Simulation summary

| Crystal | Space group | System | Method | Result | observed |
|---|---|---|---|---|---|
| manganese platinum oxide (MnPtO4) | Fdd2, no. 43 | - | r²SCAN+U | magnetic moment 0.00 μB/atom | - |
| Zr2NBr2 | P-3m1 | - | rev-vdW-DF2 | volume 19.6 A^3/atom | - |
| lithium lanthanum sulfide (LiLaS2) | P3m1, no. 156 | - | r²SCAN | magnetic moment 0.00 μB/atom | - |
| ZrMn6Sn6 intermetallic | P6/mmm, no. 191 | double counting: fixed, kelvin: 600 | PBEsol+DMFT at 600 K with a fixed double counting, paramagnetic | PM-state E_gap (DMFT) 0.0 eV; largest long-lived local moment of the paramagnet along a single axis from dynamical mean-field theory 3.0 Bohr magnetons; largest equal-time local moment along one axis in DMFT 3.31 Bohr magnetons | - |
| rubidium copper bromide (Rb4Cu4Br11) | P4/mmm, no. 123 | - | r²SCAN+rVV10 | magnetic moment 0.02 μB/atom | - |
| Li2MnPO3N | Pmn21, no. 31 | - | r²SCAN+rVV10 | theoretical smallest direct gap 3.09 eV | - |
| cobalt platinum oxide (Co2PtO6) | P-31m, no. 162 | - | r²SCAN | crystal density 6.86 g cm⁻³; energy relative to competing phases 94 meV per atom; cohesive energy 4.43 eV/atom | - |
| RbK2Mn2F7 | I4/mmm | - | r²SCAN+U | volume 16.0 A^3/atom | - |
| MnAs | P4/nmm | - | r²SCAN | site magnetic moment (max.) 3.63 Bohr magnetons; Js 0.00 T; modulus of the electron spin polarization P(EF) 0.0 %; energy of the lowest non-ferromagnetic order relative to the ferromagnetic state -98.9 meV per magnetic atom | MnAs (NiAs type, P63/mmc): ordered moment 3.4 μB (for Mn); MnAs (P63/mmc): saturation magnetisation 1.09 T (extrapolated to 0 K) |
| cesium rubidium mercury fluoride (Cs2RbHgF6) | Fm-3m, no. 225 | - | r²SCAN | formation energy -2.33 eV/atom | - |
| BaMo(PO4)2 | C2/m, no. 12 | - | r²SCAN+U | theoretical smallest direct gap 1.56 eV | - |
| bismuth copper oxide (BiCuO2) | P4/nmm, no. 129 | - | HSE06 | magnetic moment 0.00 μB/atom | - |